{"compound": "phi-AgIn2", "space_group": "No. 140", "system": "(1 0 1) face, 8.9 Å thick film", "method": "PBE", "remark": "doubtful", "density of states within about 0.2 eV of the Fermi energy [states/eV per atom]": 0.353}
{"compound": "rutile molybdenum dioxide", "space_group": "No. 136", "method": "PBEsol", "density of states within about 0.2 eV of the Fermi energy [states/eV per atom]": 0.318}
{"compound": "Ta2NbSi6", "space_group": "No. 21", "system": "(0 0 1) face, 19.8 Å thick film", "method": "vdW-DF-C09", "density of states within about 0.2 eV of the Fermi energy [states/eV per atom]": 0.569}
{"compound": "nickel diantimonide (NiSb2)", "space_group": "No. 58", "system": "(0 1 0) face, 15.9 Å thick film", "method": "PBEsol", "density of states within about 0.2 eV of the Fermi energy [states/eV per atom]": 0.504}
{"compound": "NiAl3", "space_group": "C2/m", "system": "(010) surface, 8.3 Å film", "method": "PBE", "density of states within about 0.2 eV of the Fermi energy [states/eV per atom]": 0.408}
{"compound": "IrCuAl2", "space_group": "P4/mmm", "system": "(110) surface, 8.4 Å film", "method": "PBE", "density of states within about 0.2 eV of the Fermi energy [states/eV per atom]": 0.423}
{"compound": "Rb2OsBr6", "space_group": "No. 225", "system": "(1 1 1) face, 6.0 Å thick film", "method": "r2SCAN", "density of states within about 0.2 eV of the Fermi energy [states/eV per atom]": 0.487, "spin polarisation in the vicinity of the Fermi level [%]": -100, "largest local magnetic moment (spin contribution) [Bohr magnetons]": 1.252}
{"compound": "titanium monoselenide (TiSe)", "space_group": "No. 62", "system": "(0 0 1) face, 9.3 Å thick film", "method": "LDA", "density of states within about 0.2 eV of the Fermi energy [states/eV per atom]": 1.396}
{"compound": "TiRuO4", "space_group": "Cmmm", "system": "(010) surface, 9.9 Å film", "method": "PBEsol", "density of states within about 0.2 eV of the Fermi energy [states/eV per atom]": 0.543, "spin polarisation in the vicinity of the Fermi level [%]": -14.13, "largest local magnetic moment (spin contribution) [Bohr magnetons]": 0.772}
{"compound": "In", "space_group": "Fm-3m", "method": "PBE", "density of states within about 0.2 eV of the Fermi energy [states/eV per atom]": 0.426, "average vF [10⁵ m/s]": 15.12}
{"compound": "hexagonal palladium silicide", "system": "(10-10) face, 22.4 Å thick film", "method": "PBE", "density of states within about 0.2 eV of the Fermi energy [states/eV per atom]": 0.236}
{"compound": "Nb2WMo", "space_group": "Cmmm", "system": "(010) surface, 9.1 Å film", "method": "PBE", "density of states within about 0.2 eV of the Fermi energy [states/eV per atom]": 0.917}
{"compound": "HfTiN2", "space_group": "Pmmn", "system": "(010) surface, 6.6 Å film", "method": "LDA", "density of states within about 0.2 eV of the Fermi energy [states/eV per atom]": 0.360}
{"compound": "ThPb", "space_group": "R-3m", "system": "(11-20) surface, 8.7 Å film", "method": "r2SCAN", "density of states within about 0.2 eV of the Fermi energy [states/eV per atom]": 0.713}
{"compound": "Ti2HfCN2", "space_group": "No. 44", "system": "(0 1 0) face, 6.5 Å thick film", "method": "r2SCAN", "density of states within about 0.2 eV of the Fermi energy [states/eV per atom]": 0.359}
{"compound": "BaCo2As2", "space_group": "No. 139", "system": "(1 0 1) face, 3.7 Å thick film", "method": "PBEsol", "density of states within about 0.2 eV of the Fermi energy [states/eV per atom]": 1.054, "spin polarisation in the vicinity of the Fermi level [%]": -60.47, "largest local magnetic moment (spin contribution) [Bohr magnetons]": 0.838}
{"compound": "PdNiGeSi", "space_group": "No. 31", "system": "(0 1 0) face, 11.4 Å thick film", "method": "PBE", "density of states within about 0.2 eV of the Fermi energy [states/eV per atom]": 0.540}
{"compound": "rock-salt titanium mononitride", "space_group": "No. 225", "system": "(1 1 0) face, 10.5 Å thick film", "method": "LDA", "density of states within about 0.2 eV of the Fermi energy [states/eV per atom]": 0.466}
{"compound": "TiVGe2Si2", "space_group": "No. 5", "system": "(1 0 0) face, 6.2 Å thick film", "method": "r2SCAN", "density of states within about 0.2 eV of the Fermi energy [states/eV per atom]": 0.627}
{"compound": "Al", "space_group": "Fm-3m", "system": "(111) surface, 7.0 Å film", "method": "PBEsol", "remark": "doubtful", "density of states within about 0.2 eV of the Fermi energy [states/eV per atom]": 0.356}
{"compound": "Ta5NbN6", "space_group": "No. 189", "system": "(10-10) face, 13.5 Å thick film", "method": "r2SCAN", "density of states within about 0.2 eV of the Fermi energy [states/eV per atom]": 0.290}
{"compound": "SnSTe", "space_group": "No. 156", "system": "2D form, number of layers: 4", "method": "LDA", "density of states within about 0.2 eV of the Fermi energy [states/eV per atom]": 0.357}
{"compound": "LuY", "space_group": "No. 166", "method": "PBE", "density of states within about 0.2 eV of the Fermi energy [states/eV per atom]": 1.409}
{"compound": "CrTi3ZrN5", "space_group": "I4mm", "system": "(110) surface, 6.4 Å film", "method": "r2SCAN", "density of states within about 0.2 eV of the Fermi energy [states/eV per atom]": 0.327, "spin polarisation in the vicinity of the Fermi level [%]": -8.44, "largest local magnetic moment (spin contribution) [Bohr magnetons]": 2.551}
{"compound": "Ag2PdSn", "space_group": "Pmmn", "system": "(001) surface, 10.3 Å film", "method": "LDA", "density of states within about 0.2 eV of the Fermi energy [states/eV per atom]": 0.336}
{"compound": "NaHg2", "space_group": "No. 191", "system": "(10-10) face, 9.0 Å thick film", "method": "LDA", "density of states within about 0.2 eV of the Fermi energy [states/eV per atom]": 0.353}
{"compound": "germanium (Ge)", "space_group": "No. 194", "system": "(0001) face, 12.4 Å thick film", "method": "revPBE", "density of states within about 0.2 eV of the Fermi energy [states/eV per atom]": 0.461}
{"compound": "TaNb3V2C6", "space_group": "No. 12", "system": "(1 0 0) face, 4.6 Å thick film", "method": "LDA", "density of states within about 0.2 eV of the Fermi energy [states/eV per atom]": 0.675}
{"compound": "AuPdSn2", "system": "(11-20) slab, ≈8 Å thick, Sn → Pb substitution at the outermost Sn sites", "method": "PBEsol", "density of states within about 0.2 eV of the Fermi energy [states/eV per atom]": 0.662}
{"compound": "TiMo2", "space_group": "No. 69", "system": "(0 1 0) face, 9.1 Å thick film", "method": "r2SCAN+rVV10", "density of states within about 0.2 eV of the Fermi energy [states/eV per atom]": 0.992}
{"compound": "HfSeTe", "space_group": "No. 156", "method": "rev-vdW-DF2", "density of states within about 0.2 eV of the Fermi energy [states/eV per atom]": 0.154, "average vF [10⁵ m/s]": 3.575}
{"compound": "millerite (nickel monosulfide)", "system": "(11-20) face, 14.1 Å thick film", "method": "optB86b-vdW", "density of states within about 0.2 eV of the Fermi energy [states/eV per atom]": 0.422}